Calculated properties

When the reaction P=O + NH3 → P(NH2)-OH of one molecule with one P=O bond in B/P co-doped amorphous silica (3 B and 2 P per 14 Si, Si$_{28}$B$_6$P$_4$O$_{75}$ supercell) (at one 1.45 Å bond picked for a low transition state, with the attacked P bonded to O at 1.45, O at 1.56, O at 1.57 and O at 1.58 Å, and the double bond's O to P at 1.45 Å, the 1st of 2 such) is calculated with transition-state theory on r2SCAN+rVV10 (remark: not checked against measurements; the glass is a bond-switching model; may be several orders of magnitude too high; no tunnelling or back reaction), the log10(k/s⁻¹) at 25 °C, with the molecule already next to the bond is -12.8 and the decadic logarithm of the rate in s⁻¹, normalised per bond, with the dissolved molecules in equilibrium with 1 bar of gas at 25 °C is -12.8.